[r2SCAN meta-GGA] amorphous InGaZnO4 (cooled at 270 K/ps), O atom (bonded to 1 In and 3 Ga; 3.99 Å from the defect) at interstitial H (charge -1; as H on metal; nearest metals Ga at 1.7 Å, In at 2.3 Å, Ga at 2.5 Å, Ga at 2.6 Å and Zn at 3.1 Å) (remark: not checked against measurements; a learned potential made the glass; usually not the lowest form at this charge; without the cell's charged background, about 0.2 eV higher per unit of positive charge; with the core hole its sign may differ): initial-state O 1s binding-energy shift (relative to its element's mean in the defect-free film) = 0.05 eV, initial-state O 1s binding-energy shift (relative to the same atom without the defect) = -0.04 eV